Simulation summary

At the r²SCAN+rVV10 level, tantalum (110) on a calcium titanate (100) substrate (remark: this method failed a lab check: a work of adhesion's change between two substrates) shows a separation work of 2.22 J m⁻², a work of adhesion W_ad (at most 2γ_metal) of 2.22 J m⁻² and a wetting angle of 103 degrees.

At the r²SCAN+rVV10 level, RbTbSe2 (0001) [R-3m] with a lithium selenide (111) [Fm-3m] overlayer shows an ideal work of separation (W_sep) of 0.319 J m⁻², a minimum atom–atom distance between film and substrate of 2.82 angstrom and an interface dipole Δ of 1.61 eV.

According to r²SCAN+rVV10, LSO (20-1) [C2/c] with a magnesium fluoride (100) [P4_2/mnm] overlayer, lattice match 2 has an ideal work of separation (W_sep) of 1.11 J m⁻², a minimum atom–atom distance between film and substrate of 1.91 angstrom and an interface dipole Δ of 0.722 eV.

At the r²SCAN+rVV10 level, gadolinium niobate (010) [C2/c] with a barium fluoride (111) [Fm-3m] overlayer shows an ideal work of separation (W_sep) of 0.751 J m⁻², a minimum atom–atom distance between film and substrate of 2.22 angstrom and an interface dipole Δ of -1.16 eV.

According to r²SCAN+rVV10, copper(I) iodide (110) [F-43m] with a barium fluoride (110) [Fm-3m] overlayer has an ideal work of separation (W_sep) of 0.404 J m⁻², a minimum atom–atom distance between film and substrate of 2.09 angstrom and an interface dipole Δ of -1.75 eV.

At the r²SCAN+rVV10 level, Fm-3m RbF(100) on F-43m GaAs(100) shows an ideal work of separation (W_sep) of 0.538 J m⁻², a minimum atom–atom distance between film and substrate of 2.04 angstrom and an interface dipole Δ of -2.66 eV.

According to r²SCAN+rVV10, magnesium sulfide (100) [Fm-3m] with an Ag3Sn (100) [Pmmn] overlayer (remark: this method failed a lab check: work of separation) has an ideal work of separation (W_sep) of 0.499 J m⁻².

According to r²SCAN+rVV10, titanium nitride (001) on a beryllium oxide (11−20) substrate (remark: this method failed a lab check: a work of adhesion's change between two substrates) has a separation work of 0.470 J m⁻², a work of adhesion W_ad (at most 2γ_metal) of 0.472 J m⁻² and a wetting angle of 137 degrees.